Computed values

t-HfO2 (110) slab in vacuum (P42/nmc, 6 cation layers), indexed on a 3.6 × 3.6 × 5.2 Å cell, in-plane lattice relaxed, with areas as cut, bare, held to its symmetry / HSE06 on r²SCAN+rVV10 geometries (remark: not checked against measurements; keeps its phase only while its symmetry is held; the k-mesh can miss a band edge) / electron affinity from the bulk CBM, averaged over both surfaces 2.91 eV
freestanding Hf0.5Zr0.5O2 membrane with (111) faces and 5 cation layers, derived from the polar oIII polymorph (Pca2_1), polar axis c, Hf and Zr in alternate planes, with 1 × (O added as a peroxide) on each face per 45 Å² cell / one-shot HSE06 on r²SCAN+rVV10 orbitals and geometries (remark: not checked against measurements; the k-mesh can miss a band edge) / bulk-based EA of the positively polarized surface 1.48 eV / electron affinity χ of the negatively poled surface, referenced to the bulk conduction band minimum 3.37 eV
a free-standing (100) film of 6 cation layers cut from rutile (P42/mnm) TiO2, bare / r²SCAN+rVV10 (remark: not checked against measurements; the k-mesh can miss a band edge) / electron affinity from the bulk CBM, averaged over both surfaces 5.48 eV
a free-standing (011) film of 12 cation layers cut from monoclinic (P21/c) ZrO2, bare / r²SCAN+rVV10 (remark: not checked against measurements; the k-mesh can miss a band edge) / electron affinity from the bulk CBM, averaged over both surfaces 2.13 eV
free-standing rs-AlN(100) (bulk space group Fm-3m, thickness of 4 cation layers), bare / r²SCAN+rVV10 (remark: not checked against measurements; the k-mesh can miss a band edge) / electron affinity from the bulk CBM, averaged over both surfaces -0.75 eV